Computed values

Calculations on a (11-20)-oriented surface of β-SrCN2 (outermost layer SrCN2, subsurface SrCN2) with r2SCAN meta-GGA yield an out-of-plane displacement of outer strontium atoms (positive away from the slab centre) of -0.17 Å, an out-of-plane displacement of outer carbon atoms (positive away from the slab centre) of -0.12 Å and an out-of-plane displacement of outer nitrogen atoms (positive away from the slab centre) of -0.13 Å.

With r2SCAN meta-GGA, we obtain for a (31-1)-oriented surface of Sr2PtIrO6 in No. 12 (outermost layer O, subsurface O, O and Sr) an out-of-plane displacement of outer oxygen atoms (positive away from the slab centre) of -0.10 Å.

With r2SCAN+rVV10, we obtain for a (130)-oriented surface of C10H8N6Se2Zn in No. 64 (outermost layer H, subsurface HSe, C2H (out of C4H2N), N, C, C2HN (out of C4H2N), H, N, Zn, N and HSe) an out-of-plane displacement of outer hydrogen atoms (positive away from the slab centre) of 0.24 Å.

With r2SCAN+U, we obtain for a (11-20)-oriented surface of CrWF6 in No. 148 (outermost layer F, subsurface F and F) an out-of-plane displacement of outer fluorine atoms (positive away from the slab centre) of -0.18 Å.

Calculations on a (012)-oriented surface of C20H28N8Na2NiO6 in No. 2 (outermost layer H (out of 3 H), subsurface NH (out of CNH), C (out of C2NH2), CH, CNH2 (out of C2NH2), OH, C (out of CNH), C2O, 2 H (out of 3 H) and Na) with r2SCAN+rVV10 yield an out-of-plane displacement of outer hydrogen atoms (positive away from the slab centre) of 0.08 Å.

With r2SCAN+rVV10, we obtain for a (001)-oriented surface of SbS2 in No. 12 (outermost layer Sb, subsurface S) an out-of-plane displacement of outer antimony atoms (positive away from the slab centre) of -0.03 Å.

With r2SCAN meta-GGA, we obtain for a (100)-oriented surface of EuB6 in No. 221 (outermost layer a half layer of Eu, subsurface B) an out-of-plane displacement of outer europium atoms (positive away from the slab centre) of -0.38 Å.

Calculations on the (110) surface of Gd3AlO6 in Cmc21 (ending in O over Gd, O and Al) with r2SCAN meta-GGA yield an out-of-plane displacement of outer oxygen atoms (positive away from the slab centre) of -0.25 Å.

Calculations on a (111)-oriented surface of Heusler Pd2ZrAl in No. 225 (outermost layer a half layer of Al, subsurface Pd) with r2SCAN meta-GGA yield an out-of-plane displacement of outer aluminum atoms (positive away from the slab centre) of -0.34 Å.

With r2SCAN meta-GGA, we obtain for a (010)-oriented surface of weberite-type La3NbO7 in No. 62 (outermost layer La, subsurface 2 O) an out-of-plane displacement of outer lanthanum atoms (positive away from the slab centre) of -0.30 Å.

With r2SCAN meta-GGA, we obtain for a (001)-oriented surface of Sr2V2O7 in No. 2 (outermost layer O, subsurface O and SrO) an out-of-plane displacement of outer oxygen atoms (positive away from the slab centre) of -0.04 Å.

With r2SCAN meta-GGA, we obtain for a (101)-oriented surface of BaZn2Si2 in No. 139 (outermost layer a half layer of Ba, subsurface Zn) an out-of-plane displacement of outer barium atoms (positive away from the slab centre) of -0.10 Å.

Calculations on a (101)-oriented surface of ThCr2Si2-type BaRu2As2 (outermost layer As, subsurface Ru) with r2SCAN meta-GGA yield an out-of-plane displacement of outer arsenic atoms (positive away from the slab centre) of -0.01 Å.

With r2SCAN meta-GGA, we obtain for a (001)-oriented surface of CrB-type TaB (outermost layer TaB, subsurface TaB) an out-of-plane displacement of outer tantalum atoms (positive away from the slab centre) of -0.09 Å and an out-of-plane displacement of outer boron atoms (positive away from the slab centre) of -0.10 Å.

Calculations on a (110)-oriented surface of AuSn3Se2 in No. 139 (outermost layer AuSn3Se2, subsurface AuSn3Se2) with r2SCAN+rVV10 yield an out-of-plane displacement of outer selenium atoms (positive away from the slab centre) of 0.00 Å and an out-of-plane displacement of outer gold atoms (positive away from the slab centre) of -0.21 Å.

Calculations on a (110)-oriented surface of Tl4Nb2S11 in No. 2 (outermost layer TlS3, subsurface Tl) with r2SCAN+rVV10 yield an out-of-plane displacement of outer thallium atoms (positive away from the slab centre) of -0.17 Å and an out-of-plane displacement of outer sulfur atoms (positive away from the slab centre) of 0.02 Å.